[r2SCAN meta-GGA] Ta₂O₅ (space group Cmmm), (010) facet, thickness t = 13.0 Å: average distance from each atom to its closest neighbor = 1.931 Å, slab thickness d between the centres of the outermost atoms = 11.03 Å, shortest nearest-neighbor distance = 1.882 Å
[DFT (PBEsol)] InAg (space group P6̄m2), (112̄0) facet, thickness t = 6.3 Å: average distance from each atom to its closest neighbor = 2.773 Å, slab thickness d between the centres of the outermost atoms = 4.634 Å, shortest nearest-neighbor distance = 2.749 Å
[r2SCAN+D3(BJ)] SnHf₃Se₂S₆ (space group C2/m), sheet, 1-layer: average distance from each atom to its closest neighbor = 2.568 Å, distance between the outermost atomic planes = 3.258 Å, a = 7.396 Å, b = 12.71 Å
[DFT (PBE)] ordered W₀.₂Mo₀.₈ (space group C2/m), (100) facet, thickness t = 19.4 Å: average distance from each atom to its closest neighbor = 2.668 Å, slab thickness d between the centres of the outermost atoms = 17.72 Å, shortest nearest-neighbor distance = 2.548 Å
[DFT-LDA] TaHfC₂ (space group R3̄m), (112̄0) facet, thickness t = 4.8 Å: average distance from each atom to its closest neighbor = 2.165 Å, slab thickness d between the centres of the outermost atoms = 3.146 Å, shortest nearest-neighbor distance = 2.133 Å
[DFT (PBE)] InAuTe₂ (space group R3m), (112̄0) facet, thickness t = 9.3 Å: average distance from each atom to its closest neighbor = 2.736 Å, slab thickness d between the centres of the outermost atoms = 8.167 Å, shortest nearest-neighbor distance = 2.640 Å
[DFT (PBEsol)] brannerite-type V₂CdO₆ (space group C2/m), (010) facet, thickness t = 7.1 Å: average distance from each atom to its closest neighbor = 1.762 Å, slab thickness d between the centres of the outermost atoms = 5.789 Å, shortest nearest-neighbor distance = 1.639 Å
[DFT (PBEsol)] thortveitite-type In2Ge2O7 (space group C2/m), (110) surface, 5.2 Å film: average distance from each atom to its closest neighbor = 1.838 Å, slab thickness d between the centres of the outermost atoms = 4.447 Å, shortest nearest-neighbor distance = 1.767 Å
[DFT (PBEsol)] L12 Fe3Pt (space group Pm-3m), (111) surface, 4.2 Å film: average distance from each atom to its closest neighbor = 2.560 Å, slab thickness d between the centres of the outermost atoms = 2.108 Å, shortest nearest-neighbor distance = 2.548 Å
[DFT (PBEsol)] ordered Ge₀.₅Si₀.₅O₂ (space group Pmn2₁), (100) facet, thickness t = 4.2 Å: average distance from each atom to its closest neighbor = 1.702 Å, slab thickness d between the centres of the outermost atoms = 4.859 Å, shortest nearest-neighbor distance = 1.537 Å
[DFT (PBEsol)] AlGaInAs₃, (10-10) film, ≈7-Å-thick layer with the outermost As substituted by Sb, indices in the ordered crystal's lattice basis: average distance from each atom to its closest neighbor = 2.530 Å, distance between the outermost atomic planes = 6.032 Å, distance from a substituted site to the nearest host atom in the film = 2.563 Å
[DFT (PBEsol)] ordered Hf₀.₅Ti₀.₅O₂ (space group I4̄m2), (100) facet, thickness t = 5.8 Å: average distance from each atom to its closest neighbor = 1.883 Å, slab thickness d between the centres of the outermost atoms = 4.763 Å, shortest nearest-neighbor distance = 1.739 Å
[DFT (PBEsol)] Ta, (110) film, t ≈ 14 Å, outermost Ta atoms replaced with Mo: average distance from each atom to its closest neighbor = 2.695 Å, distance between the outermost atomic planes = 11.12 Å, distance from a substituted site to the nearest host atom in the film = 2.639 Å
[DFT (PBEsol)] Al₄CoRh₂Ru (space group P4mm), (110) facet, thickness t = 10.4 Å: average distance from each atom to its closest neighbor = 2.494 Å, slab thickness d between the centres of the outermost atoms = 8.479 Å, shortest nearest-neighbor distance = 2.367 Å
[DFT (PBEsol)] In3P2Sb (space group Imm2), (010) surface, 19.4 Å film: average distance from each atom to its closest neighbor = 2.581 Å, slab thickness d between the centres of the outermost atoms = 17.70 Å, shortest nearest-neighbor distance = 2.533 Å
[DFT (PBEsol)] InBi (space group F-43m), (110) surface, 9.5 Å film: average distance from each atom to its closest neighbor = 2.899 Å, slab thickness d between the centres of the outermost atoms = 7.814 Å, shortest nearest-neighbor distance = 2.892 Å